{"formula": "Cr2Rh3Ir4", "sg": "C2/m", "xc": "r2SCAN", "stiffness coefficient c46 [GPa]": -1.7}
{"formula": "BaMg₂Si₂O₇", "sg": "C2/c, #15", "xc": "r2SCAN", "stiffness coefficient c44 [GPa]": 61.2, "stiffness coefficient c55 [GPa]": 48.9, "stiffness coefficient c66 [GPa]": 39.0, "stiffness coefficient c15 [GPa]": -0.2, "stiffness coefficient c25 [GPa]": -2.4, "stiffness coefficient c35 [GPa]": 4.0}
{"formula": "Mg₄AgIn₂", "sg": "Cmmm, #65", "xc": "r2SCAN", "stiffness coefficient c11 [GPa]": 62.0, "stiffness coefficient c12 [GPa]": 44.3, "stiffness coefficient c13 [GPa]": 28.1, "stiffness coefficient c22 [GPa]": 90.3, "stiffness coefficient c23 [GPa]": 25.9, "stiffness coefficient c33 [GPa]": 75.6}
{"formula": "Sr₂ZnGa₂", "sg": "C2/m, #12", "xc": "r2SCAN", "stiffness coefficient c46 [GPa]": -2.7}
{"formula": "Sc2CF2", "sg": "P-3m1", "xc": "r2SCAN+rVV10", "stiffness coefficient c11 [GPa]": 282, "stiffness coefficient c12 [GPa]": 82.0, "stiffness coefficient c13 [GPa]": 71.5, "stiffness coefficient c33 [GPa]": 60.1, "stiffness coefficient c44 [GPa]": 84.6, "stiffness coefficient c14 [GPa]": 11.0}
{"formula": "MgSO4", "sg": "F-43m", "xc": "r2SCAN", "stiffness coefficient c11 [GPa]": 76.6, "stiffness coefficient c12 [GPa]": 62.9, "stiffness coefficient c44 [GPa]": 21.1}
{"formula": "Hf", "sg": "P6₃/mmc, #194", "xc": "r2SCAN", "stiffness coefficient c11 [GPa]": 192, "stiffness coefficient c12 [GPa]": 89.5, "stiffness coefficient c13 [GPa]": 57.1, "stiffness coefficient c33 [GPa]": 203, "stiffness coefficient c44 [GPa]": 51.3}
{"formula": "Sn4Se3S2", "sg": "C2/m", "xc": "r2SCAN+rVV10", "stiffness coefficient c44 [GPa]": 16.6, "stiffness coefficient c55 [GPa]": 13.8, "stiffness coefficient c66 [GPa]": 28.6, "stiffness coefficient c15 [GPa]": -1.2, "stiffness coefficient c25 [GPa]": -2.2, "stiffness coefficient c35 [GPa]": 18.9}
{"formula": "Y₃RhIr₂Sn₃", "sg": "P-62m, #189", "xc": "r2SCAN", "stiffness coefficient c11 [GPa]": 201, "stiffness coefficient c12 [GPa]": 80.9, "stiffness coefficient c13 [GPa]": 104, "stiffness coefficient c33 [GPa]": 145, "stiffness coefficient c44 [GPa]": 64.3}
{"formula": "SrAg₂ZrF₈", "sg": "Pmmm, #47", "xc": "r2SCAN", "stiffness coefficient c11 [GPa]": 135, "stiffness coefficient c12 [GPa]": 51.1, "stiffness coefficient c13 [GPa]": 56.1, "stiffness coefficient c22 [GPa]": 103, "stiffness coefficient c23 [GPa]": 46.6, "stiffness coefficient c33 [GPa]": 116}
{"formula": "C₁₂H₈CoCuN₈O₄", "sg": "C2/c, #15", "xc": "r2SCAN+rVV10", "stiffness coefficient c44 [GPa]": 5.9, "stiffness coefficient c55 [GPa]": 11.3, "stiffness coefficient c66 [GPa]": 34.1, "stiffness coefficient c15 [GPa]": -15.7, "stiffness coefficient c25 [GPa]": -5.2, "stiffness coefficient c35 [GPa]": -6.2}
{"formula": "ZrPN₃", "sg": "C2/c, #15", "xc": "r2SCAN", "stiffness coefficient c11 [GPa]": 383, "stiffness coefficient c12 [GPa]": 115, "stiffness coefficient c13 [GPa]": 108, "stiffness coefficient c22 [GPa]": 291, "stiffness coefficient c23 [GPa]": 154, "stiffness coefficient c33 [GPa]": 430}
{"formula": "C₁₈H₁₆Cl₂N₄O₂S₂", "sg": "P-1, #2", "xc": "r2SCAN+rVV10", "stiffness coefficient c44 [GPa]": 14.3, "stiffness coefficient c55 [GPa]": 6.4, "stiffness coefficient c66 [GPa]": 9.3, "stiffness coefficient c14 [GPa]": -3.8, "stiffness coefficient c15 [GPa]": -1.0, "stiffness coefficient c16 [GPa]": -0.1}
{"formula": "Nb₅S₄", "sg": "I4/m, #87", "xc": "r2SCAN", "stiffness coefficient c16 [GPa]": 25.1}
{"formula": "TmPdAs", "sg": "Pnma, #62", "xc": "r2SCAN", "stiffness coefficient c11 [GPa]": 171, "stiffness coefficient c12 [GPa]": 85.5, "stiffness coefficient c13 [GPa]": 70.3, "stiffness coefficient c22 [GPa]": 201, "stiffness coefficient c23 [GPa]": 102, "stiffness coefficient c33 [GPa]": 213}
{"formula": "ordered Sn₀.₂Ge₀.₈Te₀.₈Se₀.₂", "sg": "R3m, #160", "xc": "r2SCAN+rVV10", "stiffness coefficient c11 [GPa]": 96.9, "stiffness coefficient c12 [GPa]": 20.6, "stiffness coefficient c13 [GPa]": 22.9, "stiffness coefficient c33 [GPa]": 40.5, "stiffness coefficient c44 [GPa]": 32.7, "stiffness coefficient c14 [GPa]": 20.2}
{"formula": "Ni₂Co₃O₈", "sg": "P-1, #2", "xc": "r2SCAN+U", "stiffness coefficient c45 [GPa]": -13.4, "stiffness coefficient c46 [GPa]": -6.4, "stiffness coefficient c56 [GPa]": -18.5}
{"formula": "C₆H₆N₄O₂", "sg": "P-1, #2", "xc": "r2SCAN+rVV10", "stiffness coefficient c24 [GPa]": -13.1, "stiffness coefficient c25 [GPa]": -2.5, "stiffness coefficient c26 [GPa]": 4.6, "stiffness coefficient c34 [GPa]": -0.2, "stiffness coefficient c35 [GPa]": 9.6, "stiffness coefficient c36 [GPa]": 1.9}
{"formula": "Mg2OS", "sg": "Pmmn", "xc": "r2SCAN", "stiffness coefficient c44 [GPa]": 84.4, "stiffness coefficient c55 [GPa]": 35.7, "stiffness coefficient c66 [GPa]": 85.1}
{"formula": "Ag₂Zn₄Ga", "sg": "C2/m, #12", "xc": "r2SCAN", "stiffness coefficient c11 [GPa]": 181, "stiffness coefficient c12 [GPa]": 54.6, "stiffness coefficient c13 [GPa]": 49.9, "stiffness coefficient c22 [GPa]": 138, "stiffness coefficient c23 [GPa]": 64.7, "stiffness coefficient c33 [GPa]": 148}
{"formula": "Zr₄RuCu", "sg": "P4/mmm, #123", "xc": "r2SCAN", "stiffness coefficient c11 [GPa]": 230, "stiffness coefficient c12 [GPa]": 74.9, "stiffness coefficient c13 [GPa]": 89.6, "stiffness coefficient c33 [GPa]": 175, "stiffness coefficient c44 [GPa]": 60.4, "stiffness coefficient c66 [GPa]": 40.9}
{"formula": "Fe₄Al₁₁", "sg": "P-1, #2", "xc": "r2SCAN", "stiffness coefficient c11 [GPa]": 236, "stiffness coefficient c12 [GPa]": 67.2, "stiffness coefficient c13 [GPa]": 88.5, "stiffness coefficient c22 [GPa]": 256, "stiffness coefficient c23 [GPa]": 85.4, "stiffness coefficient c33 [GPa]": 243}
{"formula": "KScP₂O₇", "sg": "P2₁/c, #14", "xc": "r2SCAN", "stiffness coefficient c11 [GPa]": 59.9, "stiffness coefficient c12 [GPa]": 22.8, "stiffness coefficient c13 [GPa]": 20.6, "stiffness coefficient c22 [GPa]": 104, "stiffness coefficient c23 [GPa]": 21.4, "stiffness coefficient c33 [GPa]": 124}
{"formula": "Pd₁₂Au₃Zn", "sg": "P4/mmm, #123", "xc": "r2SCAN", "stiffness coefficient c11 [GPa]": 207, "stiffness coefficient c12 [GPa]": 158, "stiffness coefficient c13 [GPa]": 159, "stiffness coefficient c33 [GPa]": 209, "stiffness coefficient c44 [GPa]": 69.4, "stiffness coefficient c66 [GPa]": 69.5}
{"formula": "Ag₅Zn₂Al₂", "sg": "P-1, #2", "xc": "r2SCAN", "stiffness coefficient c11 [GPa]": 99.5, "stiffness coefficient c12 [GPa]": 67.5, "stiffness coefficient c13 [GPa]": 71.3, "stiffness coefficient c22 [GPa]": 144, "stiffness coefficient c23 [GPa]": 74.8, "stiffness coefficient c33 [GPa]": 170}
{"formula": "SnGe₆Se₈", "sg": "R-3, #148", "xc": "r2SCAN+rVV10", "stiffness coefficient c15 [GPa]": 0.3}
{"formula": "SrPtSi", "sg": "P2₁3, #198", "xc": "r2SCAN", "stiffness coefficient c11 [GPa]": 115, "stiffness coefficient c12 [GPa]": 73.6, "stiffness coefficient c44 [GPa]": 38.1}
{"formula": "MoOF₂", "sg": "Immm, #71", "xc": "r2SCAN+U+rVV10", "stiffness coefficient c11 [GPa]": 236, "stiffness coefficient c12 [GPa]": 16.3, "stiffness coefficient c13 [GPa]": 23.4, "stiffness coefficient c22 [GPa]": 658, "stiffness coefficient c23 [GPa]": 0.0, "stiffness coefficient c33 [GPa]": 52.5}
{"formula": "Mn₂Co", "sg": "Imma, #74", "xc": "r2SCAN", "stiffness coefficient c44 [GPa]": 71.0, "stiffness coefficient c55 [GPa]": 123, "stiffness coefficient c66 [GPa]": 128}
{"formula": "Sc₃Se", "sg": "Pnma, #62", "xc": "r2SCAN", "stiffness coefficient c44 [GPa]": 40.7, "stiffness coefficient c55 [GPa]": 52.8, "stiffness coefficient c66 [GPa]": 66.4}
{"formula": "Cu(NO₃)₂", "sg": "P-1, #2", "xc": "r2SCAN+rVV10", "stiffness coefficient c44 [GPa]": 9.8, "stiffness coefficient c55 [GPa]": 15.1, "stiffness coefficient c66 [GPa]": 29.2, "stiffness coefficient c14 [GPa]": 0.4, "stiffness coefficient c15 [GPa]": 1.7, "stiffness coefficient c16 [GPa]": -1.3}
{"formula": "C8H15Cl3HgN2", "sg": "Cc", "xc": "r2SCAN+rVV10", "stiffness coefficient c11 [GPa]": 27.3, "stiffness coefficient c12 [GPa]": 7.1, "stiffness coefficient c13 [GPa]": 7.3, "stiffness coefficient c22 [GPa]": 15.6, "stiffness coefficient c23 [GPa]": 6.2, "stiffness coefficient c33 [GPa]": 20.7}